Computed values

monoclinic Li₂CO₃, -2.25% biaxial strain in the (100) plane by PBE => CBM effective mass 1.82 m0
hexagonal Zr-Fe-Ga compound Zr₂Fe₃Ga (P6₃/mmc) by revTPSS => magnetic moment per atom 0.63 μB/atom